Simulation summary

Crystal, Space group, System, Method, Remark, Result
CsTlTaCl6, P3m1, +1.5% biaxial strain in the (0001) plane, MACE-MPA-0 (machine-learned potential), doubtful: it relaxed to a cell whose proportions differ from the given one's by over 8%, volume 34 Å³ per atom
cadmium cobalt aluminum oxide CdCoAl4O8, F-43m, constrained to the CoCuAl4O8 lattice, r2SCAN, -, largest spin moment on one atom 2.522 μB
TaHgCu intermetallic, P4/nmm, constrained to the TaAgCu lattice, r2SCAN, -, mean distance to the nearest neighbour 2.708 Å; mean distance from the Hg site to its 12 nearest neighbours 2.891 Å
calcium tin fluoride CaSnF6, Fm-3m, -, r2SCAN, -, volume 19 Å³ per atom
PbCd3SeTe3, Pmm2, -, PBEsol, -, volume 35 Å³ per atom
RuPt intermetallic, P4/mmm, -, HSE06, -, volume 14 Å³ per atom
In4GeP2Te, I-42m, -, PBEsol, -, energy of formation -0.1 eV per atom
Sr2ZrTiO6, Fm-3m, -, r2SCAN, -, energy of formation -3.5 eV per atom
GdHgAsO, P4/nmm, -, HSE06, -, net moment 1.8 μB per atom
CaCuCl4, I4/mcm, -, PBEsol, -, net moment 0.1 μB per atom
CoPt2Cu intermetallic, P4/mmm, -, PET-OMat-S (machine-learned potential), -, elastic constant C44 96.99 GPa; Poisson's ratio (Hill average) 0.315; longitudinal speed of sound in a polycrystal 4.325 km/s; transverse speed of sound in a polycrystal 2.249 km/s; elastic Debye temperature 313.4 K
barium zirconium titanium oxide Ba3ZrTi2O9, Amm2, under 3 GPa pressure, r2SCAN, -, calculated band gap 2.5 eV